First-principles data

Within r2SCAN+rVV10, tetragonal Al₃Fe₄ in I4/mmm, no. 139 is found to have a volume of 12.6 Å³/atom.
Within TM, monoclinic Y₂SiTe in C2/m, no. 12 is found to have a mean density of states in a window of roughly ±0.4 eV centred on E_F of 0.311 states/eV per atom.
orthorhombic Pt₃RhMo₄ in Amm2, no. 38 was studied in HSE, where its formation energy equals -0.35 eV/atom.
Within r²SCAN, tetragonal W₅AlTa₄ in P4/mmm, no. 123 (-1% biaxial strain in the (001) plane) is found to have a lowest Γ-point phonon frequency excluding acoustic modes (imaginary reported as negative) of 43.85 cm-1.
Within DFT-LDA, rhombohedral ordered Zn₀.₅Cd₀.₅CN₂ in R-3m, no. 166 (2 + 2 superlattice) (remark: doubtful: it includes the strain energy of another functional's geometry) is found to have a formation energy of -0.14 eV/atom.
Within DFT-LDA, hexagonal vanadium monoselenide in P-6m2, no. 187 is found to have a theoretical energy band gap of 0.00 eV.
tetragonal GeNi₃Si₂ in P4mm, no. 99 was studied in r²SCAN, where its theoretical energy band gap equals 0.00 eV.
rhombohedral V₃TaHf₂N₆ in R32, no. 155 was studied in SevenNet-l3i5 (machine-learned potential), where its bulk elastic modulus equals 271 GPa.
Ga7As4Sb3 in R3m (on the lattice of Al7As4Sb3) was studied in HISS+SOC (remark: doubtful: the gap is so narrow that the bands may be crossed or inverted), where its theoretical lowest direct band-gap energy E_dir equals 0.093 eV.
Hf2TiMnAl3 in P6mm was studied in optB86b-vdW, where its mean density of states in a window of roughly ±0.2 eV centred on E_F equals 0.769 states/eV per atom, its spin polarization around the Fermi energy equals 31.56 % and its maximum site-projected spin moment equals 1.631 Bohr magnetons.
LuVO4 in Cmcm was studied in GGA-PBEsol, where its relative total energy (I41/amd phase taken as zero) equals 75.47 meV per atom.
Within r2SCAN+D3(BJ), hexagonal germanium disulfide in P6₃/mmc, no. 194 is found to have a ρ_calc of 4.069 g/cc, an avg. NN distance r_NN of 2.467 angstrom, a lattice parameter a of 3.380 angstrom and a shortest Ge nearest-neighbor distance of 2.467 angstrom. In the lab, GeS2 (orthorhombic, Fdd2) shows a density of 3.01 g/cm³ (298 K).
tetragonal SnWTiHf in P4mm, no. 99 was studied in HSE, where its mean density of states in a window of roughly ±0.2 eV centred on E_F equals 0.382 states/eV per atom and its mean carrier speed at the Fermi energy equals 4.080 10⁵ m/s.
Within GAM, tetragonal CuScSe₂ in P-42₁m, no. 113 is found to have a formation energy of -0.70 eV/atom.
KAsO3 in R-3 was studied in r²SCAN, where its electron band mass equals 0.49 m₀.
cubic IrTiP in F-43m, no. 216 was studied in DFT-LDA, where its electron band mass equals 0.56 m₀.
trigonal Pt₃Cu₂ in P-3m1, no. 164 (on the lattice of Cu2Al3) was studied in DFT-LDA, where its mean density of states in a window of roughly ±0.2 eV centred on E_F equals 1.402 states/eV per atom.
orthorhombic Si₂CSn in Fmm2, no. 42 (-1.5% biaxial strain in the (010) plane) was studied in GGA-PBEsol, where its volume equals 18.2 Å³/atom.
Within r²SCAN, orthorhombic AgSrAsO₄ in Cmcm, no. 63 is found to have a volume of 15.2 Å³/atom.
Within HISS, TaVIr2O8 in Immm is found to have a magnetic moment per atom of 0.00 Bohr magnetons per atom.
monoclinic Fe₂Y₂CSi₂ in C2/m, no. 12 was studied in r²SCAN, where its mean density of states in a window of roughly ±0.2 eV centred on E_F equals 0.430 states/eV per atom.
Within HSE, rhombohedral Al₂InGa₄N₇ in R3m, no. 160 is found to have a theoretical lowest direct band-gap energy E_dir of 2.994 eV.
Cu2Sb-type manganese aluminum germanide (-1% biaxial strain in the (110) plane) was studied in HSE12, where its mean density of states in a window of roughly ±0.2 eV centred on E_F equals 0.220 states/eV per atom, its spin polarization around the Fermi energy equals 3.61 % and its maximum site-projected spin moment equals 3.994 Bohr magnetons. In the lab, unstrained MnAlGe (Cu2Sb type, P4/nmm) shows an ordered moment of 1.7 μB (for Mn, M(I) site).
orthorhombic CoYSi₂ in Cmcm, no. 63 (on the lattice of LaCoSi2) was studied in AM05+SOC, where its magnetic moment per atom equals 0.11 Bohr magnetons per atom.
Sc3Ir2Ag in P4/mmm was studied in r²SCAN, where its formation energy equals -0.88 eV/atom.
Within SevenNet-0 (machine-learned potential), rhombohedral In₂YRbI₆ in R3, no. 146 is found to have a bulk elastic modulus of 10 GPa.
Within r²SCAN, trigonal AgScSe₂ in P3m1, no. 156 is found to have a theoretical energy band gap of 1.45 eV.
Within HSE, ZrNi2Si2 in I4/mmm (-1.5% biaxial strain in the (110) plane) is found to have a theoretical energy band gap of 0.00 eV.
monoclinic Cd₃STe₂ in C2, no. 5 was studied in MACE-MPA-0 (machine-learned potential), where its volume equals 29.0 Å³/atom.
Within HSE, orthorhombic ordered Ga₀.₅Al₀.₅P₀.₂₅Sb₀.₂₅As₀.₅ in Fmm2, no. 42 is found to have a hole effective mass (harmonic mean over directions) of 0.209 m₀ and an energy relative to the composition-weighted average of Ga₂Al₂PAs₃ and Ga₂Al₂PSb₃ in their Fmm2 forms of 11.25 meV per atom.
Within GGA-PBEsol, ZrNbW4 in F-43m is found to have a volume of 17.6 Å³/atom.
tetragonal TaTlCs₂Se₄ in I-42m, no. 121 was studied in r²SCAN, where its volume equals 37.8 Å³/atom.